Simulation summary

AgCuF3 (P-1) was studied in r2SCAN shifted to the HSE06 gap, where its onset of direct absorption at 1 per μm equals 3.78 eV, its calculated onset above band gap equals 0.00 eV, its onset of direct absorption at 10 per μm equals 3.78 eV, its direct absorption at 589 nm equals 0.00 per μm and its efficiency of an ideal solar cell 0.5 μm thick by direct absorption equals 0.3 %.